DFT results

Ba12SrPd7 [R-3] by DFT (r2SCAN) -> Bader partial charge averaged over Ba sites 0.81 e, Bader partial charge averaged over Sr sites 1.33 e, Bader partial charge averaged over Pd sites -1.58 e
V3MoO6 [R3, rhombohedral] by r²SCAN+U -> Bader partial charge averaged over V sites 1.94 e, Bader partial charge averaged over Mo sites 1.97 e, Bader partial charge averaged over O sites -1.30 e
C8H9CoNO6 [P-1, triclinic] by r²SCAN+rVV10 -> Bader partial charge averaged over N sites -1.22 e, Bader partial charge averaged over H sites 0.41 e, Bader partial charge averaged over Co sites 1.41 e, Bader partial charge averaged over C sites 0.46 e, Bader partial charge averaged over O sites -1.26 e
TiTa3Cr8 [P3m1, trigonal] by DFT (r2SCAN) -> Bader partial charge averaged over Ti sites 1.35 e, Bader partial charge averaged over Ta sites 0.66 e, Bader partial charge averaged over Cr sites -0.42 e
V8Ga [Fmmm, orthorhombic] by DFT (r2SCAN) -> Bader partial charge averaged over V sites 0.13 e, Bader partial charge averaged over Ga sites -1.01 e
La3PuO7 [Cmcm, orthorhombic] by r²SCAN+U -> Bader partial charge averaged over La sites 2.15 e, Bader partial charge averaged over Pu sites 2.58 e, Bader partial charge averaged over O sites -1.29 e
Rb2LiBP2 [C2/m] by r²SCAN+rVV10 -> Bader partial charge averaged over Rb sites 0.77 e, Bader partial charge averaged over Li sites 0.88 e, Bader partial charge averaged over B sites -1.09 e, Bader partial charge averaged over P sites -0.66 e
TbCuS2 [P21/c, monoclinic] by DFT (r2SCAN) -> Bader partial charge averaged over Tb sites 1.94 e, Bader partial charge averaged over Cu sites 0.44 e, Bader partial charge averaged over S sites -1.19 e
Sc5Sb3 [Pnma, orthorhombic] by DFT (r2SCAN) -> Bader partial charge averaged over Sc sites 1.28 e, Bader partial charge averaged over Sb sites -2.05 e
Cs3SbBr6 [P42/m, tetragonal] by r²SCAN+rVV10 -> Bader partial charge averaged over Cs sites 0.85 e, Bader partial charge averaged over Sb sites 1.43 e, Bader partial charge averaged over Br sites -0.66 e
Gd6NiTe2 [P-62m, hexagonal] by r²SCAN+rVV10 -> Bader partial charge averaged over Gd sites 0.92 e, Bader partial charge averaged over Ni sites -2.14 e, Bader partial charge averaged over Te sites -1.68 e
CrNi12Ga3 [P4/mmm, tetragonal] by DFT (r2SCAN) -> Bader partial charge averaged over Cr sites 0.87 e, Bader partial charge averaged over Ni sites -0.18 e, Bader partial charge averaged over Ga sites 0.45 e
Zr2CoGe [Pmn21, orthorhombic] by DFT (r2SCAN) -> Bader partial charge averaged over Zr sites 1.43 e, Bader partial charge averaged over Co sites -1.36 e, Bader partial charge averaged over Ge sites -1.51 e
C6H7N2NaO6 [P-1, triclinic] by r²SCAN+rVV10 -> Bader partial charge averaged over Na sites 0.89 e, Bader partial charge averaged over C sites 0.98 e, Bader partial charge averaged over O sites -1.27 e, Bader partial charge averaged over N sites -1.29 e, Bader partial charge averaged over H sites 0.49 e
AcFeN3 [C2/m] by DFT (r2SCAN) -> Bader partial charge averaged over Fe sites 0.73 e, Bader partial charge averaged over Ac sites 2.09 e, Bader partial charge averaged over N sites -0.94 e
Ag4PdF7 [P1, triclinic] by DFT (r2SCAN) -> Bader partial charge averaged over Ag sites 0.89 e, Bader partial charge averaged over Pd sites 1.32 e, Bader partial charge averaged over F sites -0.70 e